First-principles data

## Zn2Ni2TiSiO8 (Imm2)
GGA-PBE results
magnetic moment: 0.29 μB per atom

## Fe2CoPt2Mn2Ni (C2/m)
r²SCAN results
magnetic moment: 2.15 μB per atom

## Ba2 O6 Sb1 V1 (Pm, #6)
r²SCAN results
magnetic moment: 0.07 μB per atom

## O8 Ta1 Ti2 V1 (P1, #1)
r2SCAN+D3(BJ)-ATM results
magnetic moment: 0.17 μB per atom